short-circuited TiN(111)/Hf$_{0.5}$Zr$_{0.5}$O$_2$(001)/TiN(111) capacitor with a polar Pca2_1 film and Ti-terminated electrodes, 8 cation planes thick, ordered alloy, rock-salt TiN strained to fit the film, abrupt single-domain model, polarization counted from cubic fluorite, with V in place of all the outermost cations and 1/2 O added for each outermost cation at its top interface, polarized toward the top interface, at the interface that the polarization points away from by r2SCAN+rVV10 (remark: not checked against measurements) -> O(film)–Ti(electrode) contacts per unit interface area 22.7 per nm², closest O(film)···Ti(electrode) contact 2.07 Å, average O(film)–Ti(electrode) contact distance 2.15 Å, Zr(film)–Ti(electrode) contacts per unit interface area 12.6 per nm², closest Zr(film)···Ti(electrode) contact 2.94 Å, average Zr(film)–Ti(electrode) contact distance 3.44 Å